First-principles data

According to r²SCAN, Mn6 N2 Ni1 Pd1 in P4/mmm has a magnetic moment per atom of 0.0 μB/atom. At the r2SCAN+U level, Cs1 O6 U2 in Imma shows a magnetic moment per atom of 0.0 μB/atom. According to r²SCAN, Ni7Rh in Fm-3m has a magnetic moment per atom of 0.8 μB/atom. According to r²SCAN, FeRuIr6 in P4/mmm has a magnetic moment per atom of 0.0 μB/atom. According to r²SCAN, LiMn4N4 in I4/m has a magnetic moment per atom of 0.0 μB/atom. According to r2SCAN+rVV10, I6 In1 Tc1 in C2/m has a magnetic moment per atom of 0.0 μB/atom. According to r²SCAN, Rb2AgCdF6 in I4/mmm has a magnetic moment per atom of 0.0 μB/atom. At the r²SCAN level, Tl2CdNp3O12 in C2/m shows a magnetic moment per atom of 0.0 μB/atom. At the r2SCAN+rVV10 level, K1 Ni1 Pu1 Se3 in P2₁/m shows a magnetic moment per atom of 0.0 μB/atom. According to r2SCAN+U, Li5Mn3Cr2O10 in P-1 has a magnetic moment per atom of 0.0 μB/atom. At the r2SCAN+rVV10 level, Ag1 F12 V2 in P1̄ shows a magnetic moment per atom of 0.1 μB/atom. At the r²SCAN level, Sb1 Ti1 V1 in Pmmn shows a magnetic moment per atom of 0.0 μB/atom. According to r2SCAN+rVV10, V2MoSe6 in C2/m has a magnetic moment per atom of 0.0 μB/atom. According to r2SCAN+rVV10, Ca1 Ce2 Te4 in I4̄2d has a magnetic moment per atom of 0.0 μB/atom. According to r2SCAN+U, O19 Sr8 V6 in C2 has a magnetic moment per atom of 0.0 μB/atom. According to r²SCAN, La1 Ni1 Rh1 Sb2 in P4/nmm has a magnetic moment per atom of 0.0 μB/atom. According to r²SCAN, La2CuAl in P21/m has a magnetic moment per atom of 0.0 μB/atom. According to r²SCAN, Fe4 Si4 Ti3 in Immm has a magnetic moment per atom of 0.0 μB/atom. According to r2SCAN+U, As1 Cu1 O6 Rh1 in Cc has a magnetic moment per atom of 0.0 μB/atom. At the r²SCAN level, LaCoGa in P21/c shows a magnetic moment per atom of 0.0 μB/atom. According to r²SCAN, Ag1 Na1 S3 U1 in P2₁/m has a magnetic moment per atom of 0.3 μB/atom. At the r²SCAN level, Mo3 Sc4 in Cmme shows a magnetic moment per atom of 0.0 μB/atom. According to r2SCAN+U+rVV10, LiMoBr6 in C2/m has a magnetic moment per atom of 0.1 μB/atom. At the r2SCAN+U+rVV10 level, Cl6 Mn1 Sr1 Tl1 in P3̄ shows a magnetic moment per atom of 0.0 μB/atom.